Task: estimate the GGA-PBEsol result for the band of the rock of CH3 bonded to N (the 3rd highest in wavenumber of 3 such; 2 modes per cell) at the reacting site before the step O-H* + (O)2Hf(C5H5)(NMe2)* → (O)3Hf(C5H5)* + HNMe2 (earlier: HfCp(NMe2)3 binds at O-H and loses NMe2 as HNMe2, then the grafted group loses NMe2 as HNMe2 to another O-H) on amorphous SiO2 with 4.1 OH/nm² (1.5 nm² supercell) (remark: such values missed their lab check in r2SCAN+rVV10; one small patch, and a learned potential made the glass).
Answer: harmonic wavenumber (intensity-weighted mean) 1036 cm-1